Simulation summary

| Compound | Symmetry | System | Method | Remark | Calculated energy gap E_g of the pristine crystal (no fault) [eV] |
|---|---|---|---|---|---|
| GaAs | F-43m | (111) ISF, spacing between periodic images d = 46 Å | HSE06 on r²SCAN geometries | - | 1.354 |
| GaN | P63mc | IDB* configuration of the (10-10) inversion domain boundary, 2% biaxial tensile strain in the plane, periodic repeat of 30 Å | HSE06 on r²SCAN geometries | not checked against measurements | 2.850 |
| SiC | F-43m | coherent twin interface on the (111) plane, rotation twin, 3% tensile strain normal to the plane, including the work done against that constant stress, repeat distance 36 Å | TASK on r²SCAN geometries | not checked against measurements | 1.905 |
| InP | P63mc | (0001) I1 intrinsic stacking fault, spacing between periodic images d = 51 Å | HSE06 on r²SCAN geometries | - | 1.416 |
| Si | P63/mmc | embedded four-layer slab with cubic stacking on (0001), both interfaces combined, period 57 Å | HSE06 on r²SCAN geometries | not checked against measurements | 0.970 |
| InSb | F-43m | coherent twin boundary on (111), a rotation twin, under 2% compressive biaxial strain in the plane, repeated every 34 Å | HSE06 on r²SCAN geometries | not checked against measurements | 0.346 |
| BeSe | F-43m | (110) antiphase domain boundary with a lateral shift, translation state displaced in-plane from the ideal structure, recurring with a period of 30 Å | DFT-r2SCAN | not checked against measurements | 3.126 |
| AlAs | F-43m | (110) APB, after in-plane translation away from the ideal configuration, under 2% in-plane biaxial compression, one fault every 30 Å | DFT-r2SCAN | not checked against measurements | 1.523 |
| ZnS | F-43m | shifted antiphase boundary on (110), after sliding sideways from the ideal structure, repeated every 31 Å | DFT-r2SCAN | not checked against measurements | 2.709 |
| GaP | P63mc | (0001) I1 intrinsic stacking fault, spacing between periodic images d = 48 Å | HSE06 on r²SCAN geometries | - | 2.179 |
| InN | P63mc | T2 (I3) stacking fault on (0001), spacing between periodic images d = 52 Å | DFT-r2SCAN | not checked against measurements | 0.08 |
| Ge | Fd-3m | (111) ISF, normal strain of +3% across the plane (positive = tensile), σ_⊥ held at the resulting value and its work included, one per 47 Å in a periodic cell | HSE06 on r²SCAN geometries | not checked against measurements; the cell has little or no gap | 0.329 |